At the LDA level, rhombohedral MgZnO2 (space group R3m) (-2% biaxial strain in the (0001) plane) shows a m_e* of 0.26 m_e.